- clean anatase TiO$_2$(101), F atom (bonded to N; one of 3 alike) of intact adsorbed NF3, θ = 0.86 nm⁻²: HSE06 ΔSCF on r2SCAN+rVV10 geometries (remark: its lab check passed, but had no case like this; at best metastable, as a reacted form is lower; less sure, as electrons probably drifted into a level that the hole pulls down) F 1s BE (vs. E$_{vac}$ of the adsorbate-free surface, one-point calibration to experiment) 694.16 eV
- all-amorphous Al$_2$O$_3$-on-InGaZn$_4$O$_7$ stack, added F atom (bonded to 1 Al at 1.84 Å and 2 Zn at 2.07 to 2.21 Å; 0.3 Å into the amorphous Al2O3 from the interface) at an O vacancy with added F (charge +1; 0.3 Å into the amorphous Al2O3 from the interface) in a stack: r2SCAN ΔSCF on HSE06 geometries (remark: atoms' shifts narrowly missed their lab check; one small model of the interface) core-level F 1s binding energy (on a scale that puts the mean O 1s line of the amorphous Al2O3 at 531 eV, calibrated to one measured line of each element) 686.25 eV
- a-HfO$_2$ with F coverage of 6.7 nm⁻², F atom (bonded to Xe) of intact adsorbed XeF2, θ = 0.84 nm⁻²: PBEsol ΔSCF on r2SCAN+rVV10 geometries (remark: its lab check passed, but had no case like this; one small patch, and a learned potential made the glass; the surface is metastable, as it has a lower form; at best metastable, as a reacted form is lower; less sure, as electrons probably drifted into a level that the hole pulls down) F 1s BE (vs. E$_{vac}$ of the adsorbate-free surface, one-point calibration to experiment) 690.75 eV
- (100)-oriented Si$_{0.5}$Ge$_{0.5}$ with a bare surface (tilted dimers, p(2×2) superstructure), F atom (in F5W; bonded to W; F-W 1.85 Å; one of 3 alike) of reacted WF6 (split into F5W (on Ge and Si) and F (on Si)), θ = 0.82 nm⁻²: HSE06 ΔSCF on r2SCAN+rVV10 geometries (remark: its lab check passed, but had no case like this; one random arrangement of the alloy; other products may be lower; less sure, as electrons probably drifted into a level that the hole pulls down) F 1s BE (vs. E$_{vac}$ of the adsorbate-free surface, one-point calibration to experiment) 690.02 eV
- GaN with SiO$_2$ films on its polar faces, added F atom (bonded to 2 Ga at 2.08 to 2.13 Å with an angle of 114°; 1.4 Å into the GaN from the interface at the Ga face (0001) of GaN) at an N vacancy with added F (charge +2; 1.4 Å into the GaN from the interface at the Ga face (0001) of GaN) in a stack: PBEsol ΔSCF on HSE06 geometries (remark: atoms' shifts narrowly missed their lab check; one small model of the interface) F 1s BE referenced to the GaN VBM (calibrated to a single experimental peak) 685.50 eV
- silicon (100) surface in the 2×1 reconstruction with one chlorine atom bonded to each dimer atom, F atom (bonded to Si of the surface; 2.0 Å below the adsorbate-free surface's top heavy atom) of reacted SF4 (split into F2S (with no bond to the surface) and 2 × F (on Si)), θ = 0.85 nm⁻²: HSE06 ΔSCF on r2SCAN+rVV10 geometries (remark: its lab check passed, but had no case like this; other products may be lower) F 1s BE (vs. E$_{vac}$ of the adsorbate-free surface, one-point calibration to experiment) 691.05 eV
- HfO2/SiO2 on Si0.75Ge0.25(001) strained to Si, added F atom (bonded to 2 Si at 1.78 to 1.81 Å with an angle of 157°; at the Si0.75Ge0.25/SiO2 interface at the channel's upper face) at an O vacancy with added F (charge +1; at the Si0.75Ge0.25/SiO2 interface at the channel's upper face) in a stack: PBEsol ΔSCF on HSE06 geometries (remark: atoms' shifts narrowly missed their lab check; one small model of the interface; the alloy is an ordered stand-in; a final state kept from drawing electrons into an empty level) F 1s BE referenced to the Si$_{0.75}$Ge$_{0.25}$ VBM (calibrated to a single experimental peak) 687.94 eV
- pristine GaAs(110), F atom (bonded to C; F-C 1.37 Å; one of 4 alike) of intact adsorbed hexafluorobutadiene, θ = 0.74 nm⁻²: r2SCAN ΔSCF on r2SCAN+rVV10 geometries (remark: its lab check passed, but had no case like this) F 1s BE (vs. E$_{vac}$ of the adsorbate-free surface, one-point calibration to experiment) 691.65 eV